DFT results

Hf4WC5 in R-3m, -1% biaxial strain in the (0001) plane | MACE-MPA-0 (machine-learned potential) | E_strained − E_unstrained: 4.652 meV per atom | average in-plane stress (tensile positive): -6.243 GPa
ordered InP0.25As0.75 in #160, +4.5% (0001) biaxial strain | LAK | E_strained − E_unstrained: 39.42 meV per atom | average in-plane stress (tensile positive): 4.627 GPa
Cs4PbSnSe6 in Cm, +3% biaxial strain in the (001) plane | PBE | E_strained − E_unstrained: 3.860 meV per atom | average in-plane stress (tensile positive): 0.470 GPa
Mg3ZnO4 in R-3m, +1% uniaxial strain along [0001] | PBE+D3(BJ) | E_strained − E_unstrained: 0.819 meV per atom | uniaxial stress σ (positive in tension): 3.045 GPa
cubic perovskite KTaO3, -1.2% (001) biaxial strain | SCAN | E_strained − E_unstrained: 6.413 meV per atom | average in-plane stress (tensile positive): -6.837 GPa
CdI2-type HfSe2, -1.5% (0001) biaxial strain | LDA | E_strained − E_unstrained: 5.146 meV per atom | average in-plane stress (tensile positive): -2.295 GPa
Sn2GeSi5 in Cm, +1% uniaxial strain along [100] | GFN1-xTB (tight binding) | E_strained − E_unstrained: 0.616 meV per atom | uniaxial stress σ (positive in tension): 0.822 GPa
wurtzite ZnS in #186, ε_[1-100] = +3%, uniaxial | Stillinger-Weber (force field) | E_strained − E_unstrained: 3.237 meV per atom | uniaxial stress σ (positive in tension): 1.848 GPa
SiO2 in P6222, +2% uniaxial strain along [0001] | non-SCC DFTB (tight binding) | E_strained − E_unstrained: 1.610 meV per atom | uniaxial stress σ (positive in tension): 2.034 GPa
θ-Al2O3, +2.4% [001] uniaxial strain, lateral dimensions fixed | PBEsol (remark: doubtful) | E_strained − E_unstrained: 6.106 meV per atom
ordered Ge0.625Si0.375 in #156, +2.4% (0001) biaxial strain | r2SCAN | E_strained − E_unstrained: 14.69 meV per atom | average in-plane stress (tensile positive): 4.474 GPa
Sc4InN5 in C2/m, -2% uniaxial strain along [100] | PBE | E_strained − E_unstrained: 5.150 meV per atom | uniaxial stress σ (positive in tension): -6.955 GPa
Pb4Sn3S5Se2 in #160, -1% (0001) biaxial strain | PET-MAD-S 1.6 (machine-learned potential) | E_strained − E_unstrained: 1.149 meV per atom | average in-plane stress (tensile positive): -0.687 GPa
NbRu3O8 in #65, ε_[100] = -1.5%, uniaxial | GFN1-xTB (tight binding) (remark: doubtful: it relaxed to a cell whose proportions differ from the given one's by over 8%) | E_strained − E_unstrained: 1.450 meV per atom | uniaxial stress σ (positive in tension): -3.834 GPa
RuRhAl2 in #123, ε_[110] = -2%, uniaxial | MACE-MPA-0 (machine-learned potential) | E_strained − E_unstrained: 5.546 meV per atom | uniaxial stress σ (positive in tension): -6.546 GPa
In2CS in #156, -1% (0001) biaxial strain | PBEsol+D3(BJ) | E_strained − E_unstrained: 2.432 meV per atom | average in-plane stress (tensile positive): -1.981 GPa